First-principles data

Sr2PbSnO6 in P21/c / r²SCAN / zz component of the Sr electric-field-gradient tensor in its principal axis system -5.16 ×10²¹ V/m² / asymmetry parameter η of the Sr EFG tensor 0.35 / magnitude of e²qQ/h at the Sr site 38.1 MHz / maximum strontium nuclear quadrupole resonance (NQR) frequency 6.28 MHz / zz component of the Pb electric-field-gradient tensor in its principal axis system 2.85 ×10²¹ V/m² / asymmetry parameter η of the Pb EFG tensor 0.75
SnRhTb in P-62m, no. 189 / r²SCAN / zz component of the Sn electric-field-gradient tensor in its principal axis system -7.08 ×10²¹ V/m² / asymmetry parameter η of the Sn EFG tensor 0.23